We ran r²SCAN on Cd$_{5}$STe$_{2}$Se$_{2}$ [#8] (remark: doubtful: the cell and its end members may not have kept one structure) and found that its formation energy referenced to the C2/m phases of Cd$_{5}$STe$_{4}$ and Cd$_{5}$SSe$_{4}$ is 11.12 meV/atom.